Computed values

According to DFT-HSE06, a Cl-for-O substitution in Y2BaSi2O7F2 (space group P-1) (Wyckoff 2i, at 0.29 0.55 0.64 in direct coordinates) (remark: further charges may be stable) has a transition level above valence band (+1/-1) of 4.98 eV and a transition level below conduction band (+1/-1) of 1.95 eV.

According to r2SCAN+rVV10 with HSE06 band edges, a vacant Al site in Al4P6S18 (space group C2) (Wyckoff site 2a, x = 0, y = 0.35, z = 0) has a transition level above valence band (-2/-3) of 1.48 eV and a transition level below conduction band (-2/-3) of 1.72 eV.

According to DFT-HSE06, a vacant O site in TiBi12O20 (space group I23) (Wyckoff 8c, x = 0.4, y = 0.4, z = 0.4) (remark: further charges may be stable) has a transition level above valence band (+2/0) of 3.24 eV and a transition level below conduction band (+2/0) of 0.29 eV.

At the r2SCAN with HSE06 band edges level, a N interstitial in AlCa3N3 (space group P21/c) (remark: further charges may be stable) shows a transition level above valence band (-1/-3) of 2.94 eV and a transition level below conduction band (-1/-3) of 0.70 eV.

According to DFT-HSE06, Cr on Li's site in Li2GeO3 (space group Cmc21) has a transition level above valence band (+3/+2) of 0.16 eV, a transition level below conduction band (+3/+2) of 5.51 eV, a transition level above valence band (+2/+1) of 2.47 eV, a transition level below conduction band (+2/+1) of 3.20 eV, a transition level above valence band (+1/-1) of 4.51 eV and a transition level below conduction band (+1/-1) of 1.16 eV.

According to DFT-HSE06, a Li-for-Mg substitution in triclinic magnesium pyroborate (Wyckoff 2i, at 0.27 0.63 0.9 in direct coordinates) (remark: further charges may be stable) has a transition level above valence band (0/-1) of 0.81 eV and a transition level below conduction band (0/-1) of 6.36 eV.

At the DD-RSH-CAM level, Mg on Y's site in Y2Hf2O5Se2 (space group I4/mmm) (remark: further charges may be stable) shows a transition level above valence band (0/-1) of 0.04 eV and a transition level below conduction band (0/-1) of 3.57 eV.

According to r2SCAN+rVV10 with HSE06 band edges, a Ni-for-As substitution in InAsSe3 (space group C2/m) (remark: further charges may be stable) has a transition level above valence band (+3/+1) of 0.02 eV, a transition level below conduction band (+3/+1) of 0.86 eV, a transition level above valence band (+1/0) of 0.07 eV, a transition level below conduction band (+1/0) of 0.80 eV, a transition level above valence band (0/-1) of 0.22 eV and a transition level below conduction band (0/-1) of 0.66 eV.

At the PBE0 level, the Si-La pair (Si_Hf–La_Hf) in ordered Hf0.5Zr0.5O2 (space group Pc) (modeled as an ordered alloy) (remark: the host may rearrange around La_Hf–Si_Hf(+1)) shows a transition level above valence band (+1/0) of 0.98 eV.

At the DD-RSH-CAM level, a vacant Se site in lanthanum copper oxyselenide (LaCuOSe) (space group P4/nmm) (remark: further charges may be stable) shows a transition level above valence band (+2/0) of 0.93 eV, a transition level below conduction band (+2/0) of 2.36 eV, a transition level above valence band (0/-1) of 2.70 eV, a transition level below conduction band (0/-1) of 0.60 eV, a transition level above valence band (-1/-2) of 2.81 eV and a transition level below conduction band (-1/-2) of 0.49 eV.

At the r2SCAN with HSE06 band edges level, Pr on Ca's site in orthorhombic Ca2Si (space group Pnma) (site 4c at 0.15 0.25 0.58) (remark: further charges may be stable; 4f levels left out) shows a transition level above valence band (+1/0) of 0.70 eV and a transition level below conduction band (+1/0) of 0.01 eV.

At the DFT-HSE06 level, a S-on-Zn antisite in ordered Cd0.5Zn0.5S (space group P-4m2) shows a transition level above valence band (-1/-2) of 1.86 eV and a transition level below conduction band (-1/-2) of 0.68 eV.

At the DD-RSH-CAM level, Si on B's site in Y(BH4)3 (space group Fm-3c) shows a transition level above valence band (+1/0) of 6.31 eV, a transition level below conduction band (+1/0) of 1.86 eV, a transition level above valence band (0/-1) of 6.53 eV and a transition level below conduction band (0/-1) of 1.63 eV.

According to DFT-HSE06, a vacant Si site in orthorhombic bismuth metasilicate (space group Cmc21) has a transition level above valence band (+4/+3) of 0.08 eV, a transition level below conduction band (+4/+3) of 3.94 eV, a transition level above valence band (+1/0) of 0.71 eV, a transition level below conduction band (+1/0) of 3.32 eV, a transition level above valence band (0/-1) of 1.95 eV and a transition level below conduction band (0/-1) of 2.08 eV.

At the DFT-HSE06 level, an O-for-As substitution in ordered AlSb0.25As0.75 (space group P-43m) shows a transition level above valence band (+1/-1) of 0.85 eV and a transition level below conduction band (+1/-1) of 0.51 eV.

According to PBE0, the Na-Li pair (Na_Zn–Li_Zn) in zinc oxide (ZnO) has a transition level above valence band (-1/-2) of 1.43 eV.

According to r2SCAN+rVV10 with HSE06 band edges, a F-for-Te substitution in barium telluride (BaTe) (space group P63/mmc) has a transition level above valence band (+1/0) of 1.95 eV and a transition level below conduction band (+1/0) of 0.06 eV.

At the DFT-HSE06 level, a vacant Si site in sinoite (disilicon dinitride oxide) shows a transition level above valence band (-2/-4) of 4.37 eV and a transition level below conduction band (-2/-4) of 2.21 eV.

According to r2SCAN with HSE06 band edges, a F-for-O substitution in lead tetraborate (PbB4O7) (space group Pmn21) (Wyckoff site 2a, x = 0, y = 0.76, z = 0.39) (remark: further charges may be stable) has a transition level above valence band (+1/-1) of 4.86 eV and a transition level below conduction band (+1/-1) of 0.76 eV.

At the DD-RSH-CAM level, an In-for-Cd substitution in ordered Mg0.25Hg0.5Cd0.25Te (space group I-42m) shows a transition level above valence band (+1/0) of 1.42 eV and a transition level below conduction band (+1/0) of 0.00 eV.

According to DFT-HSE06, a Zn-for-Ga substitution in Ga2MgSiN4 (space group I-42m) has a transition level above valence band (+1/0) of 0.11 eV, a transition level below conduction band (+1/0) of 4.08 eV, a transition level above valence band (0/-1) of 0.63 eV and a transition level below conduction band (0/-1) of 3.56 eV.

At the DFT-HSE06 level, a Li-for-Zn substitution in Zn3Ag2F8 (space group C2/m) (Wyckoff site 2a, x = 0, y = 0, z = 0) (remark: further charges may be stable) shows a transition level above valence band (0/-1) of 0.86 eV and a transition level below conduction band (0/-1) of 2.74 eV.

According to DFT-HSE06, a N-for-O substitution in magnesium selenate (MgSeO4) (space group Pnma) (Wyckoff 4c, x = 0.12, y = 0.25, z = 0.79) has a transition level above valence band (+3/+2) of 1.43 eV, a transition level below conduction band (+3/+2) of 4.19 eV, a transition level above valence band (0/-1) of 2.66 eV and a transition level below conduction band (0/-1) of 2.97 eV.

At the DFT-HSE06 level, a vacant O site in MoAl6Cd4O16 (space group I-43m) (on the 24g position, fractional coordinates 0.14, 0.14, 0.57) (remark: further charges may be stable) shows a transition level above valence band (+2/+1) of 3.06 eV, a transition level below conduction band (+2/+1) of 1.69 eV, a transition level above valence band (+1/0) of 3.24 eV and a transition level below conduction band (+1/0) of 1.50 eV.